* Ca1 Ga4 (space group I4/mmm, No. 139), (100) surface plane, 6.5 Å thick layer: r2SCAN meta-GGA work function φ 4.15 eV
* Pt3 V1 (space group P63/mmc, No. 194), (0001) surface plane, 6.7 Å thick layer: r2SCAN meta-GGA work function φ 5.37 eV
* TiRh5Ga4 (space group P4/mmm), (101) surface, 11.5 Å film: r2SCAN meta-GGA work function φ 4.22 eV
* Al3 Ga2 Mg2 (space group C2/m, No. 12), (110) surface plane, 11.2 Å thick layer: HSE06 hybrid DFT work function φ 3.66 eV
* Ge2 Hf1 Ni2 (space group P4/nmm, No. 129), (100) surface plane, 5.6 Å thick layer: r2SCAN meta-GGA work function φ 4.37 eV
* V5Co8 (space group R-3m), (10-11) surface, 3.9 Å film: DFT (PBEsol) work function φ 4.61 eV
* Ba1 Bi3 Ti1 (space group P63/mmc, No. 194), (10-10) surface plane, 6.5 Å thick layer: HSE06 hybrid DFT work function φ 3.82 eV
* Au3 Lu1 (space group Pmmn, No. 59), (100) surface plane, 7.4 Å thick layer: HSE06 hybrid DFT work function φ 4.13 eV
* Ge1 Rh1 Ru1 Ta1, thin film exposing the (100) face, roughly 8 Å in thickness, outermost Rh sites occupied by Ir: DFT (PBEsol) work function φ 4.74 eV
* Zr2AuAl2 (space group P4/mbm), (100) surface, 19.7 Å film: DFT (PBEsol) work function φ 3.82 eV
* BaPdAg2Ga4 (space group R-3m), (10-10) surface, 6.3 Å film: DFT (PBEsol) work function φ 3.76 eV
* ordered Sr0.5Ca0.5Ag, thin film exposing the (110) face, roughly 11 Å in thickness, outermost Ca sites occupied by Mg: r2SCAN meta-GGA work function φ 2.73 eV
* Ge1 Hf6 Sn2 (space group P-62m, No. 189), (10-10) surface plane, 19.6 Å thick layer: r2SCAN meta-GGA work function φ 4.02 eV
* As1 La1 N1 Zn1 (space group R3m, No. 160), (11-20) surface plane, 7.9 Å thick layer: r2SCAN meta-GGA work function φ 4.00 eV
* In2 La1 Pd8 (space group P-1, No. 2), (010) surface plane, 6.2 Å thick layer: DFT (PBEsol) work function φ 4.68 eV
* Ir3 W1, thin film exposing the (100) face, approximately 9 Å in thickness, {0001}-oriented in the parent hexagonal frame, nickel in place of the outermost iridium: HSE06 hybrid DFT work function φ 4.86 eV
* Au1 Mg3 Pd1 (space group Cmcm, No. 63), (001) surface plane, 9.4 Å thick layer: r2SCAN+rVV10 work function φ 4.18 eV
* Rh5 Ti1 (space group Cmmm, No. 65), (100) surface plane, 7.6 Å thick layer: vdW-DF3-opt1 work function φ 4.98 eV
* Al1 Pd2 Sb1 Zr2 (space group I-42d, No. 122), (110) surface plane, 6.6 Å thick layer: mTASK work function φ 3.28 eV
* B3 Fe1 Mn1 (space group Cmcm, No. 63), (001) surface plane, 5.9 Å thick layer: r2SCAN+rVV10 work function φ 5.20 eV
* Ti2PtAgAl2 (space group P-6m2), (11-20) surface, 6.6 Å film: HSE03 work function φ 4.74 eV
* Pd1 Ti1 Zn2 (space group F-43m, No. 216), (110) surface plane, 6.5 Å thick layer: r2SCAN meta-GGA work function φ 4.31 eV
* Ag1 Fe2 Pd6 (space group C2/m, No. 12), (100) surface plane, 8.1 Å thick layer: DFT (PBEsol) work function φ 4.68 eV
* MgTiAuAg (space group F-43m), (110) surface, 9.1 Å film: r2SCAN meta-GGA work function φ 4.15 eV